DFT results

α-cristobalite SiO2(101) with 4.9 single silanols per nm², etch step (*O)3Zr(OH) + HF(g) + H2O(g) → (*O)3ZrF + H2O(g) + H2O(g) (HF replacing OH, with H2O as the proton's relay; Zr in place of the reacting Si atom), 1.63 nm² cell | r2SCAN+rVV10 (remark: the saddle covers only a later part of the step; the saddle may be that of another motion) | Zr-F distance at the transition state (a bond that the reaction forms): 1.95 Å | O-H distance at the transition state (a bond that the reaction forms, shorter of two): 0.97 Å | O-H distance at the transition state (a bond that the reaction forms, longer of two): 0.98 Å | scissile F–H bond length in the transition structure: 1.85 angstrom | scissile O–H bond length in the transition structure: 1.77 angstrom | scissile Zr–O bond length in the transition structure: 3.65 angstrom